Simulation summary

Within HSE06, Bi4As2Se3S (space group Cm, No. 8) is found to have a calculated energy gap of 0.58 eV.
Ga2BAs3 (space group I-4m2, No. 119) (biaxially strained by +1.5% in the (001) plane) was studied in GLLB-SC, where its calculated energy gap equals 0.87 eV.
Bi2ZnMgLi2 (space group P-4m2, No. 115) (fixed Li2MgZnSb2 cell) was studied in mBJ, where its calculated energy gap equals 0.78 eV.
sodium hydride (space group R3m, No. 160) was studied in M06-2X, where its calculated energy gap equals 6.03 eV.